According to r2SCAN, an O atom (bonded to 1 In and 2 Zn; 3.27 Å from the defect) at interstitial H (charge -1; as a hydroxyl; nearest metals Zn at 2.4 Å, Zn at 2.4 Å, Zn at 2.5 Å, In at 2.7 Å and Ga at 2.8 Å) in InGaZnO4 with an amorphous structure (remark: not checked against measurements; a learned potential made the glass; metals trap two of the electrons, and in HSE06 such forms are almost never as stable as charge +1; includes a lasting rearrangement of the glass; without the cell's charged background, about 0.2 eV higher per unit of positive charge; with the core hole its sign may differ) has an initial-state contribution to the O 1s binding energy shift from the average over O atoms in the defect-free film of -0.65 eV and an O 1s binding energy shift without final-state effects, relative to the same atom in the absence of the defect of 0.04 eV.